| Compound | Case | Functional | Remark | Result |
|---|---|---|---|---|
| bare W(110) | reaction Hf(NMe2)4 → Hf(NMe2)3* + NMe2* (Hf(NMe2)4 = tetrakis(dimethylamido)hafnium) at a full inhibitor layer of octylphosphonic acid (bound by OctPO3H2 → PC8H18O3* + ½ H2; 5.4 per nm²), less one molecule per cell,, 1.48 nm² cell, gas at 10 Pa | transition-state theory on optB88-vdW//r²SCAN+rVV10 | not checked against measurements; a surface atom is drawn up, over an unknown barrier; from a constrained structure, not a true saddle; the final products' energy is unknown; the inhibitors move aside, over an unknown barrier; the reference layer relaxed to a lower form; with estimated vibrations | log10 of the net rate per site in s⁻¹, ignoring competing reactions (150 °C) -117.8; log10 of the net rate per site in s⁻¹, ignoring competing reactions (250 °C) -96.6; log10 of the net rate per site in s⁻¹, ignoring competing reactions (350 °C) -82.2 |
| non-crystalline Si₃N₄ with 4.3 surface NH₂ and 4.3 surface NH per square nanometer | reaction N-H* + Hf(NMe2)4 → N-Hf(NMe2)3* + HNMe2 (Hf(NMe2)4 = tetrakis(dimethylamido)hafnium) at a full inhibitor layer of benzoic acid (bound by PhCOOH + NH2* → C7H5O2* + NH3; 4.3 per nm²), less one molecule per cell,, in-plane cell area 1.16 nm², pressure of the gas 10 Pa | transition-state theory on optB88-vdW//r²SCAN+rVV10 | not checked against measurements; a higher saddle may lie on the way; its edge-sharing tetrahedra may be unusually reactive; one patch of a glass that a learned potential made; the slab has a lower form; with estimated vibrations | Arrhenius activation energy of the reaction from the adsorbed state (250 °C) 3.86 eV; log10 of the rate constant of the reaction from the adsorbed state in s⁻¹ (250 °C) -28.6; log10 of the reverse rate constant in s⁻¹ (250 °C) 8.1; log10 of the reaction probability per collision (250 °C) -39.2 |
| clean Rh(111) | MoO2Cl2 adsorbed, simulation cell cross-section 0.99 nm² | transition-state theory on optB88-vdW//r²SCAN+rVV10 | not checked against measurements; its electronic state is in doubt; r2SCAN+rVV10's magnetism here may be an artefact | Arrhenius activation energy of molecular desorption (250 °C) 1.70 eV; log10 of the rate constant of molecular desorption in s⁻¹ (150 °C) -3.0; log10 of the rate constant of molecular desorption in s⁻¹ (250 °C) 0.9; log10 of the rate constant of molecular desorption in s⁻¹ (350 °C) 3.5; log10 of the rate constant of molecular desorption in s⁻¹ (450 °C) 5.4 |
| TiN(111), with a full layer of O in the places of the next N, and H on one O in three, carrying the product of O-H* + Ru(acac)2(CO)2 → O-Ru(acac)(CO)2* + Hacac | H2 adsorbed, in-plane cell area 1.62 nm², pressure of the gas 10 Pa | transition-state theory on r²SCAN+rVV10 | not checked against measurements; the precursor's own reaction is doubtful | log10 of the equilibrium fractional coverage by the intact molecule, ignoring reactions (250 °C) -7.7 |